DFT results

TaVNi (Imma, No. 74) was studied in DFT-r2SCAN, where its mean Bader basin volume (Ta) equals 16.2 Å³, its mean Bader basin volume (V) equals 11.2 Å³ and its mean Bader basin volume (Ni) equals 13.9 Å³. Within DFT-r2SCAN, Ca2Au6Zn9 (P6/mmm, No. 191) is found to have a mean Bader basin volume (Ca) of 14.1 Å³, a mean Bader basin volume (Au) of 24.4 Å³ and a mean Bader basin volume (Zn) of 16.6 Å³. Sr11(CN2)2N6 (P42/mnm, No. 136) was studied in DFT-r2SCAN, where its mean Bader basin volume (Sr) equals 20.1 Å³, its mean Bader basin volume (C) equals 7.4 Å³ and its mean Bader basin volume (N) equals 22.2 Å³. LaRhSn (C2/m, No. 12) was studied in DFT-r2SCAN, where its mean Bader basin volume (La) equals 23.0 Å³, its mean Bader basin volume (Rh) equals 23.0 Å³ and its mean Bader basin volume (Sn) equals 27.4 Å³.